Q: What does revPBE+D3(BJ) give for a nanosheet of carbon?
A: The work function is 4.34 eV.

Task: estimate the LDA result for a nanosheet of arsenic (-1% biaxial strain in its plane).
Answer: work function 4.17 eV